- clean (110) surface of tungsten, surface W atom (bonded to H and 10 W, and to Si of the adsorbate; level with the adsorbate-free surface's top heavy atom; one of 2 alike) beside reacted SiH3(NiPr2) (split into C6H16NSi (on W) and H (on W)), coverage 0.88 × 10¹⁴ cm⁻²: r²SCAN ΔSCF on r²SCAN+rVV10 geometries (remark: its lab check passed, but had no case like this; other products may be lower) W 4f7/2 core-level binding energy relative to E_F (calibrated against one experimental peak) 31.05 eV, ΔE_B(W 4f7/2) relative to the substrate line -0.34 eV, initial-state component of the W 4f7/2 binding energy shift with respect to the substrate line -0.28 eV, W 4f7/2 core-level shift from the substrate line (final-state part only) -0.06 eV